A two-dimensional crystal of zinc aluminum sulfide (ZnAl2S4) (bilayer, 0° twist, S over deeper-lying S) was studied in DFT (LDA) (remark: doubtful), where its work function equals 3.4 eV.
titanium chromium nitride (TiCrN2) [P4/mmm, tetragonal] (1:1 superlattice) was studied in DFT-PBE, where its computed band gap equals 0.0 eV.
Within vdW-DF-cx, BaPbHf2O6 [P4/mmm] (remark: doubtful) is found to have a mean electron effective mass of 0.84 electron masses.
SnPbSi4Ge6 [Pmm2, orthorhombic] (1:1 superlattice) was studied in DFT (LDA), where its volume equals 23 Å³ per atom.